First-principles data

* orthorhombic LaLiGe2 (001) surface (Pnma, orthorhombic), 10.8 Å thick: MACE-MPA-0 (machine-learned potential) surface energy γ 0.91 J m⁻²
* rhombohedral InZnRhSr (R3m, rhombohedral), neutral In_Zn, 32-atom supercell: r2SCAN+SOC (remark: doubtful: the average over energy may be far from the value at the Fermi level itself, and can even change the other way) mean density of states in a window of roughly ±0.4 eV centred on E_F 0.524 states/eV per atom
* ScCuOS (R-3m): r2SCAN+rVV10 formation energy -2.19 eV per atom
* trigonal Mo3TaSe7Te (P3m1, trigonal), P_Te, 1 out of 4: DFT-LDA (remark: doubtful: the cells may differ in a second way, such as a distortion that only some of them made, so their differences needn't come from the stated change) mean density of states in a window of roughly ±0.4 eV centred on E_F 0.329 states/eV per atom
* orthorhombic MgCa2O3 (100) surface (Immm, orthorhombic), 9.7 Å thick: GGA-PBEsol surface energy γ 1.68 J m⁻²
* AgAl (P4/mmm), (100) surface, 12.8 Å film: SOGGA (remark: doubtful: it includes the strain energy of another functional's geometry) surface energy γ 1.22 J m⁻²
* PdTl2 (I4/mcm), Li substituting for Pd, 1 in 8: r2SCAN+SOC substitution energy -0.13 eV
* triclinic PbMgSe2 (P-1, triclinic), neutral V_Se (next to 3 Mg and 3 Pb), 32-atom supercell: SCAN0 calculated electronic gap between occupied and empty levels 1.067 eV
* Ta5As2P3 (P-6m2), Sb substituting for P (site 2 of 2), 1 in 9: HSE12s mean density of states in a window of roughly ±0.4 eV centred on E_F 0.127 states/eV per atom
* La2MnIr4As3 (C222), Sb substituting for As (4-fold site), 1 in 9: r²SCAN (remark: not the ground state) mean density of states in a window of roughly ±0.4 eV centred on E_F 0.475 states/eV per atom, spin polarization near the Fermi level -14.15 %, net spin magnetization integrated over the cell 12.26 μ_B, highest spin magnetic moment among all atomic sites 3.916 μ_B
* tetragonal indium orthophosphate (InPO4) (I41/amd, tetragonal), neutral V_P, 36-atom host supercell, chemical potentials taken from the elemental phases: r²SCAN E_form 12.90 eV
* Mg4RhPd2Au (R-3m): HSE mean density of states in a window of roughly ±0.4 eV centred on E_F 0.311 states/eV per atom
* orthorhombic TiHfSiGeO8 (Imm2, orthorhombic): SevenNet-0 (machine-learned potential) (remark: doubtful: the cell and its end members may not have kept one structure) mixing energy relative to HfTiGe2O8 and HfTiSi2O8 in the Imm2 structure 4.126 meV/atom
* D019 trinickel aluminide, neutral Al_Ni, 24-atom simulation cell, Ni-rich chemical potentials: r²SCAN E_form 0.75 eV
* tetragonal lutetium disilicate (Lu2Si2O7) (P41212, tetragonal), neutral V_O (site 3 of 4), 44-atom host supercell, chemical potentials taken from the elemental phases: PBEsol+D3 (remark: doubtful: it includes the strain energy of another functional's geometry) E_form 5.78 eV
* tetragonal Ta2TiSi2 (100) surface (P4/mbm, tetragonal), 13.2 Å thick: GGA-PBEsol calculated electronic band gap 0.00 eV
* yuanjiangite (SnAu), Cr_Au, 1 out of 16: HSE spin polarization near the Fermi level -5.06 %, highest spin magnetic moment among all atomic sites 4.001 μ_B
* cubic GaCuLaMg (F-43m, cubic), In_Mg, 1 out of 8: r2SCAN+rVV10+SOC substitution energy -0.27 eV
* tetragonal SnV3 (P4/mmm, tetragonal), Pb_Sn, 1 out of 8: HSE mean density of states in a window of roughly ±0.4 eV centred on E_F 0.648 states/eV per atom
* monoclinic ordered Al1.5Ga0.5Te5 (Cm, monoclinic): HSE (remark: doubtful: it includes the strain energy of another functional's geometry) mixing energy relative to Ga2Te5 and Al2Te5 in the Cmc21 structure 0.044 meV/atom
* hexagonal Sc10Sb3Te3 (P-62m, hexagonal), Cl_Te, 1 out of 6: GGA-PBEsol substitution energy 0.95 eV
* monoclinic SnHfS3Te (Cm, monoclinic), neutral S_Te (next to 3 Hf), 24-atom host supercell, chemical potentials taken from the elemental phases: PET-OMat-S (machine-learned potential) (remark: doubtful: it includes the strain energy of another functional's geometry) E_form -1.14 eV
* BiAsSe (Pnma), (110) surface, 8.7 Å film: r2SCAN+D3(BJ)-ATM+SOC (remark: doubtful: it includes the strain energy of another functional's geometry) surface energy γ 0.38 J m⁻²
* pyrite-type PdN2 (Pa-3), As substituting for N, 1 in 32: r2SCAN+D3(BJ)-ATM (remark: doubtful: it includes the strain energy of another functional's geometry) substitution energy 0.56 eV